First-principles data

Au₂Cu₃InSn₆ in P3̄m1, neutral Cu_Sn (site 1 of 3), 36-atom host supercell, chemical potentials taken from the elemental phases; HSE06 (remark: doubtful: it includes the strain energy of another functional's geometry); formation energy: 0.03 eV